DFT results

| Compound | Symmetry | Case | Functional | Result |
|---|---|---|---|---|
| BiNa7O6 | #146 | - | MACE-MPA-0 (machine-learned potential) | lowest zone-center optical phonon frequency (negative if imaginary) 81.83 cm⁻¹ |
| AuIn4Sb5 | #44 | in the In4GaSb5 lattice | r2SCAN | lowest zone-center optical phonon frequency (negative if imaginary) 19.70 cm⁻¹ |
| TiMo3Se2Te6 | P3m1 | -1% uniaxial strain along [1-100] | rVV10 | lowest zone-center optical phonon frequency (negative if imaginary) 13.35 cm⁻¹ |
| Rb3FrBr4 | #65 | - | PET-MAD-S 1.6 (machine-learned potential) | lowest zone-center optical phonon frequency (negative if imaginary) 27.57 cm⁻¹ |
| Pb2Hg4Se3S3 | P1 | +2% biaxial strain in the (001) plane | r2SCAN | lowest zone-center optical phonon frequency (negative if imaginary) 15.12 cm⁻¹; average electronic part of the relative permittivity 8.263; directionally averaged long-wavelength refractive index 2.875 |
| LaAuGa2 | R-3m | - | PET-OMAD-S (machine-learned potential) | lowest zone-center optical phonon frequency (negative if imaginary) 24.29 cm⁻¹ |
| SnGe3Si6 | R3m | +1.2% biaxial strain in the (0001) plane | MACE-MPA-0 (machine-learned potential) | lowest zone-center optical phonon frequency (negative if imaginary) 50.84 cm⁻¹ |
| CuNb2 | #140 | - | PET-OMat-S (machine-learned potential) | lowest zone-center optical phonon frequency (negative if imaginary) 99.75 cm⁻¹ |
| Pt2TiS2Se4 | #8 | - | r²SCAN+D3(BJ) | lowest zone-center optical phonon frequency (negative if imaginary) 52.11 cm⁻¹ |
| AlCd3ScO6 | #160 | pressure: 4 GPa | PBEsol | lowest zone-center optical phonon frequency (negative if imaginary) 14.06 cm⁻¹ |
| Cr4NbTi | #216 | - | r2SCAN | lowest zone-center optical phonon frequency (negative if imaginary) 210.9 cm⁻¹ |
| HfTe | #109 | applied [110]–[001] shear of +2.25% | r2SCAN | lowest zone-center optical phonon frequency (negative if imaginary) 92.83 cm⁻¹ |